| formula | symmetry | system | method | remark | k$_{L}$ (T = 200 K) [W/m-K] | k$_{L}$ (T = 400 K) [W/m-K] | k$_{L}$ (T = 600 K) [W/m-K] |
|---|---|---|---|---|---|---|---|
| GaInZnO$_{4}$ | R3m | Na$_\text{In}$ defect, ordered structural model, uncharged defects at 1 × 10²⁶ m⁻³, orientation-averaged | PBEsol (partly with r2SCAN force constants) + T-matrix and Boltzmann transport | the same calculation in r2SCAN missed its lab check; the real, disordered material conducts heat much less well | 22.4 | 11.5 | 7.98 |
| 4H-SiC | P6$_{3}$mc | Cd$_\text{C}$ defect, 4H structure, hexagonal C lattice site, charge-neutral, spin moment 2 μ$_{B}$ per defect, 1×10²⁰ defects per cm³, orientation-averaged | r2SCAN + T-matrix and Boltzmann transport | this method missed its lab check; leaves out scattering by the defect's spin or reorientation | 168 | 96.4 | 72.7 |
| MgO | Fm-3m | interstitial Na, charge +1, no free-carrier scattering, 1e20 defects/cm³ | r2SCAN + T-matrix and Boltzmann transport | this method missed its lab check on dopants that give free carriers; the defect's scattering is probably a little low; may not be converged in the phonon mesh | 47.6 | 27.3 | 18.8 |
| zincblende AlP | F$\bar{4}$3m | F$_\text{i}$ defect, q = -1, n$_{def}$ = 1 × 10²⁰ cm⁻³, no scattering by free carriers | HSE06 (partly with r2SCAN force constants) + T-matrix and Boltzmann transport | the same calculation in r2SCAN missed its lab check on dopants that give free carriers; the defect's scattering is probably a little low; rough, as an atom is too loosely held to be harmonic | 58.6 | 34.9 | 25.6 |
| c-BN | - | Mo$_\text{i}$ defect, neutral defects at 1e20 cm⁻³ | HSE06 (partly with r2SCAN force constants) + T-matrix and Boltzmann transport | the same calculation in r2SCAN missed its lab check; from a small supercell, whose images affect the defect strongly | 247 | 166 | 158 |
| wurtzite ZnO | - | Au$_\text{Zn}$ defect, charge state +1, off-center Au, free-carrier scattering neglected, defect concentration 1×10²⁰ cm⁻³, directionally averaged | PBEsol (partly with r2SCAN force constants) + T-matrix and Boltzmann transport | the same calculation in r2SCAN missed its lab check on dopants that give free carriers; the defect's scattering is probably a little low; sensitive to a small gap between the defect's levels | 35.9 | 19.7 | 13.4 |
| rutile GeO2 | P42/mnm | W on Ge's site, charge +2, no free-carrier scattering, 1e20 defects/cm³, averaged over directions | HSE06 (partly with r2SCAN force constants) + T-matrix and Boltzmann transport | the same calculation in r2SCAN missed its lab check on dopants that give free carriers; the defect's scattering is probably a little low | 52.0 | 27.2 | 18.7 |